Computed values

With r2SCAN+rVV10, we obtain for C2H2 adsorbed on α-cristobalite SiO2(101) with 2.4 OSiMe3 and 2.4 OH per nm² (coverage 0.61 per nm², intact) (remark: one of several forms of this termination; at best metastable, as a reacted form is lower in r2SCAN+rVV10; some Bader basins are ill defined) a Q_Bader(adsorbate), net of 0.03 e. With r2SCAN+rVV10, we obtain for AlMe2Cl adsorbed on fluorinated anatase TiO2(101), with 5.2 terminal F and 5.2 bridging F per nm² (0.86 intact molecules per nm²) (remark: a bond of the surface opens) a Q_Bader(adsorbate), net of 0.27 e and an adsorption-induced change in vacuum level, ΔE_vac of -0.39 eV. Calculations on HNMe2 adsorbed on Si(111), with one H on each top Si atom (0.87 intact molecules per nm²) with r2SCAN+rVV10 yield a Q_Bader(adsorbate), net of 0.00 e and an adsorption-induced change in vacuum level, ΔE_vac of -0.32 eV. With rev-vdW-DF2, we obtain for Mo(PhEt)2 adsorbed on Mo(110) precovered with 9.1 O per nm² (1.75 nm² cell, PhEt: ethylbenzene) (remark: includes a transfer of charge that depends on the cell, and is probably overstated) an adsorbate net charge from Bader charge analysis of 0.66 e, an adsorbate-induced work function change of -1.85 eV and a maximum harmonic vibrational wavenumber of the adsorbate of 3136 cm-1. Calculations on CH2CCCCH* on Co/Si-terminated CoSi2(110) with rev-vdW-DF2 yield an adsorbate net charge from Bader charge analysis of -2.61 e, an adsorbate-induced work function change, one adsorbate per 1.21 nm² of -0.29 eV and a maximum harmonic vibrational wavenumber of the adsorbate of 3101 cm-1. Calculations on HfCp(NMe2)3 adsorbed on amorphous InGaZnO4 with 6.9 OH per nm² (coverage 0.86 per nm², intact) with r2SCAN+rVV10 (remark: one small patch, and a learned potential made the glass; the surface is metastable, as it has a lower form) yield a Q_Bader(adsorbate), net of 0.18 e and an adsorption-induced change in vacuum level, ΔE_vac of -0.56 eV. Calculations on (CH3)2AlCl adsorbed on unterminated RuAl(110) (1.00 intact molecules per nm²) with r2SCAN+rVV10 (remark: at best metastable, as a reacted form is lower in r2SCAN+rVV10) yield a Q_Bader(adsorbate), net of 0.16 e and a work function shift upon adsorption of -0.16 eV. Calculations on iPrOH adsorbed on TiN(111), with a full layer of O in the places of the next N, and H on one O in three (coverage 1.08 per nm², intact) with r2SCAN+rVV10 (remark: an idealized termination) yield a Q_Bader(adsorbate), net of 0.03 e and a work function shift upon adsorption of -0.14 eV. With rev-vdW-DF2, we obtain for Ru(10-15) with adsorbed Ru(CH2CHCCH2) an adsorbate net charge from Bader charge analysis of -0.45 e, an adsorbate-induced work function change, one adsorbate per 1.35 nm² of -0.27 eV and a maximum harmonic vibrational wavenumber of the adsorbate of 3042 cm-1. With rev-vdW-DF2, we obtain for cyclo[CH2CH2CHCHCH] adsorbed on Al-terminated γ-TiAl(110) an adsorbate net charge from Bader charge analysis of -0.82 e, an adsorbate-induced work function change, one adsorbate per 1.37 nm² of -0.25 eV and a maximum harmonic vibrational wavenumber of the adsorbate of 3081 cm-1. With rev-vdW-DF2, we obtain for SiH3_ad on the Si-terminated (112) facet of tetragonal MoSi2 in the presence of 16.9 preadsorbed silicon atoms per nm² (supercell area of 1.24 nm²) (remark: the surface itself rearranges; the layer rearranges into a lower form than its reference; the layer has a lower arrangement that the search missed) an adsorbate net charge from Bader charge analysis of 0.04 e, an adsorbate-induced work function change of -0.14 eV and a maximum harmonic vibrational wavenumber of the adsorbate of 2149 cm-1. Calculations on SOCl2/H/Si0.5Ge0.5(100)-(2×1) with 1 ML H, i.e. one H per surface dimer atom (0.82 intact molecules per nm²) with r2SCAN+rVV10 (remark: one random arrangement of the alloy; at best metastable, as a reacted form is lower in r2SCAN+rVV10) yield a Q_Bader(adsorbate), net of -0.06 e and an adsorption-induced change in vacuum level, ΔE_vac of -0.04 eV. Calculations on CH3CHOH on Rh(111) with 9.9 preadsorbed CO per nm² (supercell area of 1.01 nm²) with rev-vdW-DF2 (remark: includes a transfer of charge that depends on the cell, and is probably overstated) yield an adsorbate net charge from Bader charge analysis of 0.85 e, an adsorbate-induced work function change of -1.91 eV and a maximum harmonic vibrational wavenumber of the adsorbate of 3088 cm-1. Calculations on atomic N adsorbed on bare NiSi(010), in the setting Pnma, whose b is the shortest axis (coverage 0.89 per nm²) with r2SCAN+rVV10 (remark: the thin slab distorts; the surface is metastable, as it has a lower form) yield a Q_Bader(adsorbate), net of -2.00 e, a work function shift upon adsorption of 0.13 eV and an absolute Hirshfeld spin moment of the adsorbate of 0.00 Bohr magnetons. With rev-vdW-DF2, we obtain for Ti(CH3)2 adsorbed on the Al-terminated Al3Ti(110) surface an adsorbate net charge from Bader charge analysis of -0.51 e, an adsorbate-induced work function change, one adsorbate per 1.4 nm² of -0.52 eV and a maximum harmonic vibrational wavenumber of the adsorbate of 3016 cm-1. With rev-vdW-DF2, we obtain for iPr-amd adsorbed on Al/Ni-terminated NiAl(110) (iPr-amd: N,N'-diisopropylacetamidinate) an adsorbate net charge from Bader charge analysis of -0.93 e, an adsorbate-induced work function change, one adsorbate per 1.64 nm² of -0.88 eV and a maximum harmonic vibrational wavenumber of the adsorbate of 3114 cm-1. Calculations on SiH3(NiPr2) on substrate-free graphene (0.77 intact molecules per nm²) with r2SCAN+rVV10 yield a Q_Bader(adsorbate), net of -0.01 e and a work function shift upon adsorption of 0.37 eV. With rev-vdW-DF2, we obtain for Pt(cyclo[CCHCHCHCH])(CH3)3 adsorbed on Si-terminated PtSi(011) (axes b < a < c) an adsorbate net charge from Bader charge analysis of -1.66 e, an adsorbate-induced work function change, one adsorbate per 1.58 nm² of -0.29 eV and a maximum harmonic vibrational wavenumber of the adsorbate of 3128 cm-1. Calculations on Ir(111) with adsorbed Ir(CH2CHCH2)(CH2CCH2) with rev-vdW-DF2 yield an adsorbate net charge from Bader charge analysis of -0.06 e, an adsorbate-induced work function change, one adsorbate per 1.03 nm² of -1.34 eV and a maximum harmonic vibrational wavenumber of the adsorbate of 3089 cm-1. Calculations on Hf(N(CH3)2)2 adsorbed on Si-terminated HfSi(210) (axes b < c < a) with rev-vdW-DF2 yield an adsorbate net charge from Bader charge analysis of 0.12 e, an adsorbate-induced work function change, one adsorbate per 1.07 nm² of -1.29 eV and a maximum harmonic vibrational wavenumber of the adsorbate of 3001 cm-1. Calculations on the SiH2OCH(CH3)2–TiSi2(131) adsorption system (Strukturbericht C54 substrate, Si/Ti termination, Miller indices in the a < b < c setting) with rev-vdW-DF2 yield an adsorbate net charge from Bader charge analysis of -0.38 e, an adsorbate-induced work function change, one adsorbate per 1.11 nm² of -0.44 eV and a maximum harmonic vibrational wavenumber of the adsorbate of 3018 cm-1. With r2SCAN+rVV10, we obtain for acetic acid adsorbed on amorphous HfO2 with 6.7 OH per nm² (coverage 0.84 per nm², intact) (remark: one small patch, and a learned potential made the glass) a Q_Bader(adsorbate), net of -0.04 e and an adsorption-induced change in vacuum level, ΔE_vac of -0.20 eV. With r2SCAN+rVV10, we obtain for MoF6 on the hydroxylated (111) surface of cubic bixbyite Y2O3, 3.1 bridging OH nm⁻² (0.52 intact molecules per nm²) (remark: a bond of the surface opens) a Q_Bader(adsorbate), net of -0.95 e and an adsorption-induced change in vacuum level, ΔE_vac of 1.00 eV. With r2SCAN+rVV10, we obtain for pyridine adsorbed on bare In0.5Ga0.5As(110) (0.69 intact molecules per nm²) (remark: the alloy is an ordered stand-in) a Q_Bader(adsorbate), net of 0.06 e and an adsorption-induced change in vacuum level, ΔE_vac of -0.93 eV. Calculations on SiBr2Cl adsorbed on the Si-terminated Mo3Si(110) surface with rev-vdW-DF2 yield an adsorbate net charge from Bader charge analysis of -0.45 e, an adsorbate-induced work function change, one adsorbate per 1.35 nm² of 0.27 eV and a maximum harmonic vibrational wavenumber of the adsorbate of 508 cm-1. With r2SCAN+rVV10, we obtain for dicobalt hexacarbonyl tert-butylacetylene adsorbed on hydroxylated monoclinic ZrO2(-111), with 4.5 bridging OH per nm² (0.75 intact molecules per nm²) (remark: at best metastable, as a reacted form is lower in r2SCAN+rVV10) a Q_Bader(adsorbate), net of -0.04 e and an adsorption-induced change in vacuum level, ΔE_vac of -0.14 eV. Calculations on CoCp(CO)2 adsorbed on bare Ni(111) (1.20 intact molecules per nm²) with r2SCAN+rVV10 yield a Q_Bader(adsorbate), net of -0.88 e, a work function shift upon adsorption of -0.87 eV and an absolute Hirshfeld spin moment of the adsorbate of 0.09 Bohr magnetons. Calculations on COH/ScSi(010) (Sc/Si-terminated, axis convention c < a < b) with rev-vdW-DF2 (remark: the program warned about an electronic state; some starts fell apart, so it may be short-lived) yield an adsorbate net charge from Bader charge analysis of -1.94 e, an adsorbate-induced work function change, one adsorbate per 1.16 nm² of -0.09 eV and a maximum harmonic vibrational wavenumber of the adsorbate of 3659 cm-1. Calculations on Al(N(CH3)2) adsorbate on Al3Sc(111) with mixed Al/Sc termination with rev-vdW-DF2 yield an adsorbate net charge from Bader charge analysis of 0.03 e, an adsorbate-induced work function change, one adsorbate per 1.16 nm² of -0.23 eV and a maximum harmonic vibrational wavenumber of the adsorbate of 2972 cm-1. Calculations on BuPO3H2 adsorbed on bare Cu2O(111) (0.81 intact molecules per nm²) with r2SCAN+rVV10 yield a Q_Bader(adsorbate), net of 0.01 e and an adsorption-induced change in vacuum level, ΔE_vac of -0.57 eV. With r2SCAN+rVV10, we obtain for Mn(EtCp)2 adsorbed on hydroxylated α-Al2O3(0001), with 15.3 bridging OH per nm² (0.73 intact molecules per nm²) a Q_Bader(adsorbate), net of 0.01 e, an adsorption-induced change in vacuum level, ΔE_vac of 0.22 eV and an absolute Hirshfeld spin moment of the adsorbate of 4.99 Bohr magnetons. With r2SCAN+rVV10, we obtain for (2,4-dimethylpentadienyl)(ethylcyclopentadienyl)ruthenium adsorbed on bare θ-TaN(0001), ending in Ta (1.12 intact molecules per nm²) (remark: the program warned about an electronic state; partly dissociated, with a bond stretched by over 18%; the surface is metastable, as it has a lower form; at best metastable, as a reacted form is lower in r2SCAN+rVV10) a Q_Bader(adsorbate), net of -2.69 e and a work function shift upon adsorption of -2.14 eV.